DFT results

Pt3Cd (Pm-3m) by r2SCAN => EFG tensor eigenvalue Vzz for Pt -7.53 ×10²¹ V/m², η of the EFG at Pt 0.00
Ga2CdPt2Li (#164) by r2SCAN => EFG tensor eigenvalue Vzz for Pt 12.3 ×10²¹ V/m², η of the EFG at Pt 0.00
Au2Rb8O3 (#12) by r²SCAN+rVV10 => EFG tensor eigenvalue Vzz for Au 2.61 ×10²¹ V/m², η of the EFG at Au 0.48, unsigned quadrupole coupling constant (QCC) of Au 34.5 MHz, frequency of the uppermost Au NQR line 17.9 MHz
CaLaNiAu (Amm2) by r2SCAN => EFG tensor eigenvalue Vzz for Au 12.4 ×10²¹ V/m², η of the EFG at Au 0.62, unsigned quadrupole coupling constant (QCC) of Au 164 MHz, frequency of the uppermost Au NQR line 87.3 MHz
InPtPdY (#164) by r2SCAN => EFG tensor eigenvalue Vzz for Pt -9.17 ×10²¹ V/m², η of the EFG at Pt 0.00
HgGe2S2 (#166) by r²SCAN+rVV10 => EFG tensor eigenvalue Vzz for Hg 3.22 ×10²¹ V/m², η of the EFG at Hg 0.00, unsigned quadrupole coupling constant (QCC) of Hg 30.2 MHz, frequency of the uppermost Hg NQR line 15.1 MHz
Al2Au2Ag (#127) by r2SCAN => EFG tensor eigenvalue Vzz for Au 5.21 ×10²¹ V/m², η of the EFG at Au 0.31, unsigned quadrupole coupling constant (QCC) of Au 68.8 MHz, frequency of the uppermost Au NQR line 35.0 MHz
Sc5Fe2Au (I4/mcm) by r2SCAN => EFG tensor eigenvalue Vzz for Au 3.97 ×10²¹ V/m², η of the EFG at Au 0.00, unsigned quadrupole coupling constant (QCC) of Au 52.5 MHz, frequency of the uppermost Au NQR line 26.3 MHz
Ga2Au2Sc5 (#64) by r2SCAN => EFG tensor eigenvalue Vzz for Au -19.4 ×10²¹ V/m², η of the EFG at Au 0.39, unsigned quadrupole coupling constant (QCC) of Au 256 MHz, frequency of the uppermost Au NQR line 131 MHz
HfZr2IrAg2Al3 (Amm2) by r2SCAN => EFG tensor eigenvalue Vzz for Ir -14.3 ×10²¹ V/m², η of the EFG at Ir 0.01, unsigned quadrupole coupling constant (QCC) of Ir 282 MHz, frequency of the uppermost Ir NQR line 141 MHz
Au8AgCu2 (#65) by r2SCAN => EFG tensor eigenvalue Vzz for Ag 1.37 ×10²¹ V/m², η of the EFG at Ag 0.84
IrK2O4 (#12) by r2SCAN => EFG tensor eigenvalue Vzz for Ir 23.8 ×10²¹ V/m², η of the EFG at Ir 0.18
In3Pt4Y2Si (#115) by r2SCAN => EFG tensor eigenvalue Vzz for Si -0.89 ×10²¹ V/m²
AuPdLaSr (#38) by r2SCAN => EFG tensor eigenvalue Vzz for Au 10.9 ×10²¹ V/m², η of the EFG at Au 0.00, unsigned quadrupole coupling constant (QCC) of Au 145 MHz, frequency of the uppermost Au NQR line 72.3 MHz
Y5Mn2Te2 (Cmcm) by r²SCAN+rVV10 => EFG tensor eigenvalue Vzz for Te 7.36 ×10²¹ V/m², η of the EFG at Te 0.66
ZnSr3Ba (#221) by r2SCAN => EFG tensor eigenvalue Vzz for Ba 0.00 ×10²¹ V/m², EFG tensor eigenvalue Vzz for Sr -6.86 ×10²¹ V/m², η of the EFG at Sr 0.00, unsigned quadrupole coupling constant (QCC) of Sr 50.6 MHz, frequency of the uppermost Sr NQR line 8.44 MHz, EFG tensor eigenvalue Vzz for Zn 0.00 ×10²¹ V/m²
In3IrSr (#74) by r2SCAN => EFG tensor eigenvalue Vzz for Ir -2.69 ×10²¹ V/m², η of the EFG at Ir 0.24, unsigned quadrupole coupling constant (QCC) of Ir 53.0 MHz, frequency of the uppermost Ir NQR line 26.8 MHz
Zn2Pt3Ta (#123) by r2SCAN => EFG tensor eigenvalue Vzz for Ta 0.67 ×10²¹ V/m², unsigned quadrupole coupling constant (QCC) of Ta 51.0 MHz, frequency of the uppermost Ta NQR line 10.9 MHz
Pt2NiCa (#166) by r2SCAN => EFG tensor eigenvalue Vzz for Pt -24.9 ×10²¹ V/m², η of the EFG at Pt 0.08
VAuS2 (#194) by r2SCAN => EFG tensor eigenvalue Vzz for Au -39.1 ×10²¹ V/m², η of the EFG at Au 0.01, unsigned quadrupole coupling constant (QCC) of Au 518 MHz, frequency of the uppermost Au NQR line 259 MHz
PdIrHf2 (#12) by r2SCAN => EFG tensor eigenvalue Vzz for Ir 27.2 ×10²¹ V/m², η of the EFG at Ir 0.39, unsigned quadrupole coupling constant (QCC) of Ir 537 MHz, frequency of the uppermost Ir NQR line 275 MHz
Pt9HfSc2 (#123) by r2SCAN => EFG tensor eigenvalue Vzz for Hf -1.41 ×10²¹ V/m²
In6Ir4Ba (#121) by r2SCAN => EFG tensor eigenvalue Vzz for Ir 19.4 ×10²¹ V/m², η of the EFG at Ir 0.38
K5AuPoO2 (P4/mmm) by r²SCAN+rVV10 => EFG tensor eigenvalue Vzz for Au -58.7 ×10²¹ V/m², η of the EFG at Au 0.00, unsigned quadrupole coupling constant (QCC) of Au 777 MHz, frequency of the uppermost Au NQR line 388 MHz
Cs2PtHgH6 (P-3m1) by r2SCAN => EFG tensor eigenvalue Vzz for Hg -12.9 ×10²¹ V/m², η of the EFG at Hg 0.00
AuMg8 (#139) by r2SCAN => EFG tensor eigenvalue Vzz for Au 5.86 ×10²¹ V/m², η of the EFG at Au 0.00, unsigned quadrupole coupling constant (QCC) of Au 77.5 MHz, frequency of the uppermost Au NQR line 38.8 MHz
IrCaGe (#129) by r2SCAN => EFG tensor eigenvalue Vzz for Ir 6.87 ×10²¹ V/m², η of the EFG at Ir 0.00
PdHgCs2F6 (#139) by r2SCAN => EFG tensor eigenvalue Vzz for Cs -0.116 ×10²¹ V/m², unsigned quadrupole coupling constant (QCC) of Cs 0.0096 MHz, frequency of the uppermost Cs NQR line 0.0021 MHz, EFG tensor eigenvalue Vzz for Hg -38.6 ×10²¹ V/m², η of the EFG at Hg 0.00
AuLaCaSi3 (#69) by r2SCAN => EFG tensor eigenvalue Vzz for Au 18.0 ×10²¹ V/m², η of the EFG at Au 0.32, unsigned quadrupole coupling constant (QCC) of Au 239 MHz, frequency of the uppermost Au NQR line 121 MHz
HgCs2IBr3 (#11) by r²SCAN+rVV10 => EFG tensor eigenvalue Vzz for Hg -7.89 ×10²¹ V/m², η of the EFG at Hg 0.38, unsigned quadrupole coupling constant (QCC) of Hg 73.9 MHz, frequency of the uppermost Hg NQR line 37.8 MHz
In4SrBa8N (#87) by r2SCAN => EFG tensor eigenvalue Vzz for Sr -4.82 ×10²¹ V/m², η of the EFG at Sr 0.00, unsigned quadrupole coupling constant (QCC) of Sr 35.6 MHz, frequency of the uppermost Sr NQR line 5.93 MHz, EFG tensor eigenvalue Vzz for In 2.97 ×10²¹ V/m², η of the EFG at In 0.00
La2HgC2 (C2/c) by r2SCAN => EFG tensor eigenvalue Vzz for Hg 14.6 ×10²¹ V/m², η of the EFG at Hg 0.02